r2SCAN+rVV10 predicts that RbRhBi3 (I4mm) has a volumetric mass density of 9.22 g/cm³, a decomposition energy (negative if stable) of 77 meV/atom, a crystal binding energy relative to isolated atoms of 3.11 eV atom⁻¹ and an electronic density of states at the Fermi level N(E_F) of 0.31 per eV per atom.

DFT-r2SCAN gives HfW3N4 (Pm-3m) a volumetric mass density of 15.54 g/cm³, a decomposition energy (negative if stable) of 684 meV/atom and an electronic density of states at the Fermi level N(E_F) of 0.59 per eV per atom.

r2SCAN+U gives PtVO4 (I4_1md) a volumetric mass density of 8.29 g/cm³ and a decomposition energy (negative if stable) of -4 meV/atom.

r2SCAN+rVV10 gives Cu2Al2TeSe3 (C2) a volumetric mass density of 4.99 g/cm³, a decomposition energy (negative if stable) of 15 meV/atom and a crystal binding energy relative to isolated atoms of 3.93 eV atom⁻¹.

DFT-r2SCAN predicts that BaCuGa (P2_13) has a volumetric mass density of 5.84 g/cm³, a decomposition energy (negative if stable) of -11 meV/atom, a crystal binding energy relative to isolated atoms of 3.26 eV atom⁻¹ and an electronic density of states at the Fermi level N(E_F) of 0.24 per eV per atom.

r2SCAN+rVV10 gives Ca2Ni2Cu (Cmce) a volumetric mass density of 4.81 g/cm³, a decomposition energy (negative if stable) of 10 meV/atom, a crystal binding energy relative to isolated atoms of 3.77 eV atom⁻¹ and an electronic density of states at the Fermi level N(E_F) of 0.53 per eV per atom.

DFT-r2SCAN predicts that Cu2MgGeTeSe3 (Cm) has a volumetric mass density of 5.10 g/cm³, a decomposition energy (negative if stable) of 47 meV/atom and a crystal binding energy relative to isolated atoms of 3.41 eV atom⁻¹.

rev-vdW-DF2 predicts that YZnGe (P6_3/mmc) has a volumetric mass density of 6.29 g/cm³, a decomposition energy (negative if stable) of -53 meV/atom and an electronic density of states at the Fermi level N(E_F) of 0.19 per eV per atom.